Computed values

Compound; Symmetry; Case; Method; Result
ZrPtSe₄; P2/m, no. 10; -1.5% uniaxial strain along [100]; PBE0; theoretical band gap E_g 0.93 eV
W₂O₃S₃; Cmmm, no. 65; -; r²SCAN; DOS near E_F (about ±0.2 eV) 0.266 states/eV per atom